| Compound | Space group | Case | Theory | Specific surface energy [J/m2] |
|---|---|---|---|---|
| LaLuP2O8(310) | I-4m2 | - | DFT-r2SCAN | 0.8 |
| Al4ZnNi(114) | I4_1/amd | no spin | DFT-r2SCAN | 1.4 |
| ZnNi3Sc3(113) | Cmcm | no spin | DFT-r2SCAN | 1.6 |
| Bi2Sr2O2Te3(20-1) | C2/m | - | DFT-r2SCAN | 0.2 |